Calculated properties

compound, space group, method, result
hexagonal CuZn7, P-6m2, r²SCAN, mean atoms-in-molecules (AIM) basin volume for Cu 13.5 Å³; mean atoms-in-molecules (AIM) basin volume for Zn 13.6 Å³
InBi4, C2/m, r2SCAN+rVV10, mean atoms-in-molecules (AIM) basin volume for In 27.6 Å³; mean atoms-in-molecules (AIM) basin volume for Bi 35.1 Å³
MgNi2In, P63/mmc, r²SCAN, mean atoms-in-molecules (AIM) basin volume for Mg 5.8 Å³; mean atoms-in-molecules (AIM) basin volume for Ni 17.0 Å³; mean atoms-in-molecules (AIM) basin volume for In 20.2 Å³
orthorhombic SrGeOS2, P212121, r²SCAN, mean atoms-in-molecules (AIM) basin volume for Sr 19.9 Å³; mean atoms-in-molecules (AIM) basin volume for Ge 11.0 Å³; mean atoms-in-molecules (AIM) basin volume for O 14.8 Å³; mean atoms-in-molecules (AIM) basin volume for S 35.2 Å³
orthorhombic VRuP2, Pmc21, r²SCAN, mean atoms-in-molecules (AIM) basin volume for V 9.3 Å³; mean atoms-in-molecules (AIM) basin volume for Ru 14.1 Å³; mean atoms-in-molecules (AIM) basin volume for P 15.2 Å³
orthorhombic Ag7Al3, Pmm2, r²SCAN, mean atoms-in-molecules (AIM) basin volume for Ag 18.4 Å³; mean atoms-in-molecules (AIM) basin volume for Al 12.9 Å³
orthorhombic NbPtTe5, Cmcm, r2SCAN+rVV10, mean atoms-in-molecules (AIM) basin volume for Pt 20.6 Å³; mean atoms-in-molecules (AIM) basin volume for Nb 14.7 Å³; mean atoms-in-molecules (AIM) basin volume for Te 32.3 Å³
trigonal NaHgInCl6, P-31c, r2SCAN+rVV10, mean atoms-in-molecules (AIM) basin volume for Na 9.4 Å³; mean atoms-in-molecules (AIM) basin volume for Hg 19.6 Å³; mean atoms-in-molecules (AIM) basin volume for In 13.5 Å³; mean atoms-in-molecules (AIM) basin volume for Cl 30.8 Å³
V6AuGa, Pm-3, r²SCAN, mean atoms-in-molecules (AIM) basin volume for V 12.2 Å³; mean atoms-in-molecules (AIM) basin volume for Au 22.5 Å³; mean atoms-in-molecules (AIM) basin volume for Ga 18.1 Å³
monoclinic Ba6As2PCl3, C2/m, r2SCAN+rVV10, mean atoms-in-molecules (AIM) basin volume for Ba 30.0 Å³; mean atoms-in-molecules (AIM) basin volume for As 46.3 Å³; mean atoms-in-molecules (AIM) basin volume for P 43.4 Å³; mean atoms-in-molecules (AIM) basin volume for Cl 36.7 Å³
trigonal HfMn8Al3, P3m1, r²SCAN, mean atoms-in-molecules (AIM) basin volume for Hf 14.8 Å³; mean atoms-in-molecules (AIM) basin volume for Mn 14.7 Å³; mean atoms-in-molecules (AIM) basin volume for Al 13.2 Å³
BaPd6Ga12, R-3m, r²SCAN, mean atoms-in-molecules (AIM) basin volume for Ba 26.2 Å³; mean atoms-in-molecules (AIM) basin volume for Pd 19.3 Å³; mean atoms-in-molecules (AIM) basin volume for Ga 15.9 Å³
Sr2Rh2Ga3, C2/m, r²SCAN, mean atoms-in-molecules (AIM) basin volume for Sr 19.9 Å³; mean atoms-in-molecules (AIM) basin volume for Rh 24.3 Å³; mean atoms-in-molecules (AIM) basin volume for Ga 20.3 Å³
MgZn4Al, Immm, r²SCAN, mean atoms-in-molecules (AIM) basin volume for Mg 6.2 Å³; mean atoms-in-molecules (AIM) basin volume for Zn 19.0 Å³; mean atoms-in-molecules (AIM) basin volume for Al 14.3 Å³
tetragonal ZrTaAg, P4/nmm, r²SCAN, mean atoms-in-molecules (AIM) basin volume for Zr 16.0 Å³; mean atoms-in-molecules (AIM) basin volume for Ta 21.1 Å³; mean atoms-in-molecules (AIM) basin volume for Ag 20.5 Å³
tetragonal CmPoBr, P4/nmm, r2SCAN+rVV10, mean Bader volume per curium atom 21.6 Å³; mean atoms-in-molecules (AIM) basin volume for Po 41.1 Å³; mean atoms-in-molecules (AIM) basin volume for Br 26.5 Å³